Computed values

optB88-vdW predicts that GaLu2Te (R-3m) has a formation energy of -0.9 eV per atom.
r2SCAN gives Zn4Sc3Si2 (P-62m) a formation energy of -0.6 eV per atom.